A surface Si atom (bonded to 4 O; 2.2 Å below the adsorbate-free surface's top heavy atom) beside reacted hexafluorobutadiene (split into C5H3F5 (with CH3 from the slab, with no bond to the surface) and F (on Si)) on amorphous SiO2 with 4.1 Si-CH3 per nm² (coverage 0.69 per nm²) was studied in r2SCAN ΔSCF on r2SCAN+rVV10 geometries (remark: its lab check passed, but had no case like this; one small patch, and a learned potential made the glass; other products may be lower), where its binding energy E_b of the silicon 2p3/2 level with respect to the vacuum level of the surface without adsorbates (calibrated to one measured line) equals 108.20 eV, its Si 2p3/2 chemical shift referenced to the substrate's own Si 2p3/2 line equals 0.11 eV, its initial-state contribution to the Si 2p3/2 core-level shift relative to the substrate peak equals 0.00 eV and its final-state component of the Si 2p3/2 CLS (referenced to the substrate line) equals 0.11 eV. Within PBEsol ΔSCF on r2SCAN+rVV10 geometries, a surface Si atom (bonded to 3 Si, and to O of the adsorbate; level with the adsorbate-free surface's top heavy atom) beside reacted acetone (turned into C3H7O (with H from the slab, on Si)) on hydrogen-passivated Si(100)-2×1 surface with a single H on every dimer atom (adsorbate coverage of 0.85 per nm²) (remark: other products may be lower) is found to have a binding energy E_b of the silicon 2p3/2 level with respect to the vacuum level of the surface without adsorbates (calibrated to one measured line) of 104.72 eV and a Si 2p3/2 chemical shift referenced to the substrate's own Si 2p3/2 line of 0.73 eV. Within r2SCAN ΔSCF on r2SCAN+rVV10 geometries, a surface Si atom (bonded to 3 Co and 2 Si, and to O of the adsorbate; 1.4 Å below the adsorbate-free surface's top heavy atom) beside reacted N2O (split into N2 (on Co) and O (on Si)) on pristine CoSi2(111) terminated by a complete Si–Co–Si triple layer (adsorbate coverage of 0.91 per nm²) (remark: its lab check passed, but had no case like this; other products may be lower) is found to have a binding energy of the Si 2p3/2 photoemission line (zero at the Fermi level, calibrated using one measured line) of 99.90 eV, a Si 2p3/2 chemical shift referenced to the substrate's own Si 2p3/2 line of 0.51 eV, an initial-state contribution to the Si 2p3/2 core-level shift relative to the substrate peak of 0.38 eV and a final-state component of the Si 2p3/2 CLS (referenced to the substrate line) of 0.13 eV. Within HSE06 ΔSCF on r2SCAN+rVV10 geometries, a surface Si atom (bonded to 4 N; 3.6 Å below the adsorbate-free surface's top heavy atom) beside intact adsorbed ZrCp(NMe2)3 on a-Si3N4 with 4.3 NH2/nm² and 4.3 NH/nm² (adsorbate coverage of 0.86 per nm²) (remark: its lab check passed, but had no case like this; one small patch, and a learned potential made the glass; the surface is metastable, as it has a lower form; partly dissociated, with a bond stretched by over 18%; a bond of the surface opens) is found to have a binding energy E_b of the silicon 2p3/2 level with respect to the vacuum level of the surface without adsorbates (calibrated to one measured line) of 105.34 eV and a Si 2p3/2 chemical shift referenced to the substrate's own Si 2p3/2 line of 0.07 eV. Within r2SCAN ΔSCF on r2SCAN+rVV10 geometries, a surface Si atom (bonded to 3 Si and 3 Ti, and to O and Ru of the adsorbate; 0.3 Å below the adsorbate-free surface's top heavy atom) beside reacted RuO4 (split into O3Ru (on Si and Ti) and O (on Si and Ti)) on bare C54-TiSi2(001) (coverage 0.64 per nm²) (remark: its lab check passed, but had no case like this; the thin slab distorts; the surface is metastable, as it has a lower form; other products may be lower) is found to have a binding energy of the Si 2p3/2 photoemission line (zero at the Fermi level, calibrated using one measured line) of 99.96 eV, a Si 2p3/2 chemical shift referenced to the substrate's own Si 2p3/2 line of 0.99 eV, an initial-state contribution to the Si 2p3/2 core-level shift relative to the substrate peak of 0.71 eV and a final-state component of the Si 2p3/2 CLS (referenced to the substrate line) of 0.28 eV. Within PBEsol ΔSCF on r2SCAN+rVV10 geometries, a surface Si atom (bonded to 4 Ni, and to O of the adsorbate; 0.1 Å above the adsorbate-free surface's top heavy atom) beside intact adsorbed W(CO)6 on clean NiSi(010) surface (indexed in Pnma with b as the shortest axis) (adsorbate coverage of 0.89 per nm²) (remark: its lab check passed, but had no case like this; the thin slab distorts; the surface is metastable, as it has a lower form; a bond of the surface opens) is found to have a binding energy of the Si 2p3/2 photoemission line (zero at the Fermi level, calibrated using one measured line) of 99.89 eV and a Si 2p3/2 chemical shift referenced to the substrate's own Si 2p3/2 line of 0.13 eV.